{"formula": "RbPtSb", "sg": "P2_1/c", "xc": "r2SCAN+rVV10", "crystal density [g/cm³]": 7.28, "decomposition energy ΔEd (compound minus competing phases) [meV/atom]": -45, "crystal binding energy relative to isolated atoms [eV per atom]": 3.79, "density of states at the Fermi level [per eV per atom]": 0.26}